Computed values

| formula | symmetry | measured | functional | B<sub>0</sub> [GPa] |
|---|---|---|---|---|
| BeSiAs<sub>2</sub> | Pna2<sub>1</sub>, No. 33 | - | r2SCAN+rVV10 | 85 |
| Sc6Pd6CuAl16 | Fm-3m | - | DFT-r2SCAN | 113 |
| ε1-Cu3Ge | Pmmn | - | DFT-r2SCAN | 144 |
| Cr<sub>7</sub>Nb<sub>5</sub>O<sub>24</sub> | Cmm2, No. 35 | - | DFT-r2SCAN | 229 |
| Zn2SnSiN4 | Pmn21 | - | r2SCAN+rVV10 | 186 |
| ZnTe (zinc telluride) | Pa-3, No. 205 | ZnTe (zincblende, F-43m): bulk modulus = 51 GPa | r2SCAN+rVV10 | 50 |
| orthorhombic germanium disulfide | Fdd2, No. 43 | GeS2 (amorphous): bulk modulus = 13.5 GPa | r2SCAN+rVV10 | 23 |
| V<sub>7</sub>S<sub>13</sub> | P1, No. 1 | - | DFT-r2SCAN | 47 |